Calculated properties

HSE06 predicts that a (001) film of ScGaAl (about 8 Å thick (on the ordered crystal's own axes), with Ge for the outermost Ga) (remark: doubtful) has an electronic DOS in a window of about ±0.2 eV centered on the Fermi energy of 0.439 states/eV per atom.